## monoclinic-phase HfO₂(001) capacitor with TaN(001) electrodes, N atom (bonded to 5 Ta at 2.17 to 2.38 Å; in the electrode's outer plane) in a stack
PBEsol ΔSCF on r2SCAN geometries results
remark: atoms' shifts narrowly missed their lab check; one small model of the interface; the stack has a lower, rebuilt form
N 1s CEBE (zero at EF, scale calibrated to one measured line): 397.67 eV
N 1s core-level shift relative to the mean binding energy inside the electrode: -0.34 eV
initial-state (IS) term of the N 1s core-level shift (CLS) with the mean line inside the electrode set to zero: -0.35 eV
final-state component of the N 1s CLS (vs. mean line in the electrode interior): 0.01 eV

## cluster of 6 gold atoms on a bare (10-10)-oriented wurtzite ZnO substrate, lowest-energy 3D or upright configuration
r2SCAN+rVV10 results
closest Au···Au contact within the cluster: 2.60 Å
closest contact with a surface O atom: 2.25 Å
net Bader charge of the cluster: -0.06 e
sum of the Hirshfeld spin moments of the cluster atoms: 0.0 μ_B
adhesion energy relative to the free cluster frozen in its supported geometry (positive = bound): 4.53 eV

## amorphous InGaZnO4 with 6.9 OH per nm², reaction O-GaMe2* + H2O → O-GaMe(OH)* + CH4 (co-reactant's ligand exchange; following O-H* + GaMe3 → O-GaMe2* + CH4; the grafted Ga is bonded to two O of the surface), 1.16 nm² cell
rev-vdW-DF2//r2SCAN+rVV10 results
remark: not checked against measurements; one patch of a glass that a learned potential made; other bonds change too
energy change on going from the separated reactants to the separated products: -0.69 eV
energy of reaction from isolated reactants to adsorbed products, before any product desorbs: -0.88 eV
desorption energy of the gas-phase product: 0.18 eV

## Sc-Pd compound ScPd (Pm-3m, No. 221), r2SCAN-optimized geometry
LAK + Boltzmann transport with a constant mean free path results
remark: the same calculation in r2SCAN missed its lab check
low-field Hall coefficient R0 at T = 295 K: -0.400 ×10⁻¹⁰ m³/C

## normal Zn-O bond near the interface of a-HfO₂ on a-InGaZn₄O₇, 0.2 Å into the amorphous HfO2 from interface 1, total charge 0, reaction: among the atoms of Zn-O + H2O, a step that breaks O-Hf and O-H and forms Ga-O, Zn-O, Zn-O, O-Hf and O-H
r2SCAN + transition-state theory with a kT/h prefactor results
remark: one path at one site in one model; a more direct path may be much lower; not checked against measurements
decadic logarithm of the forward rate constant in 1/s, corrected for zero-point energy, at 125 °C: 4.6
decadic logarithm of the forward rate constant in 1/s, corrected for zero-point energy, at 400 °C: 8.3

## the aqueous oxidation of the Ge-H bond of Ge(OH)3-H by H2O2, 3 further explicit waters, etchant at 1 mol/L, multistep oxidation
PBE0-D3(BJ)/SMD//B3LYP-D4 results
remark: this method missed its lab check
relative Gibbs energy of the pre-reactive complex (25 °C, separated reactants as zero): 16.7 kJ/mol
ΔG(separated reactants → TS1) for Ge-O formation with 2 H transfers at 25 °C: 71.8 kJ/mol
relative Gibbs energy of the intermediate adduct (25 °C, separated reactants taken as zero): 68.4 kJ/mol
ΔG‡ of TS2 measured from the separated reactants at 25 °C (H–O formation with Ge–H and O–O scission): 124.7 kJ/mol
ΔGPC relative to isolated reactants (T = 25 °C): -358.4 kJ/mol

## Ge(110), with one H on each top Ge atom, etch step (*Ge)(*GeH)2GeH + H(g) → (*GeH)2GeH2 + *Ge• (H• breaking the Ge-Ge back bond), 1.36 nm² cell
HSE06-D3(BJ)//r2SCAN+rVV10 results
remark: not checked against measurements
reaction energy from separated reactants to product: -0.92 eV

## the aqueous cleavage of the Si-O bond of Si(OSiH3)(OH)2-OH (a cluster model of SiO2) by HF, 3 further explicit waters, etchant at 1 mol/L, an alternative to the lowest path found, associative path
DLPNO-CCSD(T)/CBS//B3LYP-D4 plus ωB97M-V/SMD solvation results
remark: this method missed its lab check
ΔG‡ at 25 °C (maximum rise in G from the reactants or any prior minimum): 72.1 kJ/mol

## methylated amorphous SiO2 (a model of SiOCH), with 2.8 Si-CH3 and 1.4 OH per nm², reaction Ru(tmm)(CO)3 → Ru(tmm)(CO)2* + CO (Ru(tmm)(CO)3 = tricarbonyl(trimethylenemethane)ruthenium) at a full inhibitor layer of butyltrihydroxysilane (bound by Si(nBu)(OH)3 → SiC4H11O3* + H*; 2.8 per nm²), less one molecule per cell,, 1.45 nm² cell, gas at 10 Pa
transition-state theory on HSE06-D3(BJ)//r2SCAN+rVV10 results
remark: not checked against measurements; from a constrained structure, not a true saddle; one patch of a glass that a learned potential made; the slab may have a lower form; with estimated vibrations
log10 of the net rate per site in s⁻¹ at 150 °C, for this reaction in the absence of competing ones: -17.4
log10 of the net rate per site in s⁻¹ at 250 °C, for this reaction in the absence of competing ones: -14.2
log10 of the net rate per site in s⁻¹ at 350 °C, for this reaction in the absence of competing ones: -12.0

## substitutional point defect Ti_B in an unsupported h-BN monolayer
HSE06 results
remark: depends on the cell's size; a lower bound, as the guest's own compounds aren't counted; not checked against measurements
defect formation energy in the neutral charge state, B-rich limit, hcp Ti reference: 3.35 eV
defect formation energy in the neutral charge state, N-rich limit, hcp Ti reference: 0.68 eV

## formation of solid rhodium from RhF₆(g) and 3 H₂(g) with release of 6 HF(g)
optB88-vdW//rev-vdW-DF2 results
remark: this method missed its lab check, putting depositions too far uphill
electronic energy of reaction: -6.94 eV
ΔG_rxn (200 °C, each gas at 1 bar): -8.14 eV
ΔG_rxn (300 °C, each gas at 1 bar): -8.47 eV
ΔG_rxn (400 °C, each gas at 1 bar): -8.79 eV

## Pt (Fm-3m, No. 225), isolated [110] nanowire with a diameter of 1.26 nm, made, 23 atoms/cell
RPBE on rescaled PBEsol geometries results
g(EF), electronic density of states per atom at the Fermi level: 1.73 states/(eV atom)